| Compound | Space group | Functional | r²SCAN bandgap including SOC [eV] | experiment |
|---|---|---|---|---|
| Ge1 Nb2 O6 | R3m | r2SCAN+SOC | 2.21 | - |
| Au2 Cs3 Rb1 Sb2 | Pm | r2SCAN+SOC | 1.13 | - |
| F12 Li1 Rb2 Rh3 | R-3m | r2SCAN+SOC | 1.61 | - |
| Br2 Cl1 Cs1 Sr1 | P4/mmm | r2SCAN+SOC | 5.08 | - |
| Rh1 Sb1 Te1 | Pca2_1 | r2SCAN+SOC | 0.39 | - |
| RaSn3Br8 | R-3m | r2SCAN+SOC | 2.12 | - |
| Au1 Cu1 F8 Rb2 | Immm | r2SCAN+SOC | 1.30 | - |
| InCl3 (indium(III) chloride) | C2/m | r2SCAN+SOC | 4.12 | - |
| C2H6ClN5 | P2_12_12_1 | r2SCAN+SOC | 4.63 | - |
| KNbO3 (potassium niobate) | Amm2 | r2SCAN+SOC | 2.49 | - |
| Y6MgSi2S14 | P3 | r2SCAN+SOC | 2.50 | Y6MgSi2S14 (hexagonal, P63): band gap = 2.26 eV |
| C3H5BrN2O | P2_1/c | r2SCAN+SOC | 4.17 | - |